DFT results

When N on O's site with added F near the interface of amorphous SiO2 on amorphous InGaZnO4 (1.3 Å into the amorphous InGaZnO4 from interface 1) is calculated with HSE06 hybrid DFT (remark: one site in one model; a metastable level; includes a wider rearrangement of the stack; an unsure charge correction; its depth differs with its charge; this method missed its lab check), the (+3/+2) charge transition level above the a-InGaZnO4 VBM is 1.62 eV.